double perovskite Ba2ZnMoO6, biaxially strained by -1.5% in the (001) plane; HSE06@PBE; calculated VBM–CBM gap: 4.06 eV
MnPtGa [F-43m], on the lattice of MnPtSb; DFT (PBEsol) (remark: without LO-TO splitting); ω_max(Γ): 154 cm^-1